Calculations on monoclinic Ag1 S4 Sr1 Ta1 (#11) with DFT-r2SCAN yield a CBM effective mass of 1.33 m₀.

Calculations on HfSn2S2Se4 (C2/m) with r2SCAN+D3(BJ) yield a harmonic mean of the directional hole effective masses of 0.482 m₀.

Calculations on hexagonal Al3 Rh1 Sc3 Si2 (#189) with vdW-DF3-opt2 yield an average DOS within approximately ±0.2 eV of the Fermi level of 0.346 states/eV per atom.

Calculations on the (010) surface of Ca2FeReO6 (P21/c) (8.3 Å film) with vdW-DF2 (remark: doubtful: it includes the strain energy of another functional's geometry) yield a surface energy σ of 1.13 J m-2.

With PBEsol+DMFT, we obtain for a cubic B1 Co6 Ta2(111) slab (#225) (film 12.7 angstroms in thickness) a largest local d moment surviving at long times in the paramagnet of 0.298 Bohr magnetons, a largest instantaneous d-shell magnetic moment of 1.451 Bohr magnetons and a m*/m_band of 1.539.

With DFT-HSE06, we obtain for Cd at the Te position (CdTe) (site 3 of 3) in monoclinic As2Te3 (1-in-18 replacement) (remark: doubtful: it includes the strain energy of another functional's geometry) a ΔE_sub of 0.58 eV.

Calculations on a neutral Ta vacancy (11-fold site) in Ta5AlSi2 (I4/mcm) (32-atom cell) with DFT-HSE06 yield an average DOS within approximately ±0.4 eV of the Fermi level of 0.293 states/eV per atom.

With DFT-r2SCAN, we obtain for the neutral Cu vacancy (VCu) in hexagonal Al1 Cu3 La2 (#194) (calculated in a cell of 36 atoms) an average DOS within approximately ±0.4 eV of the Fermi level of 0.496 states/eV per atom.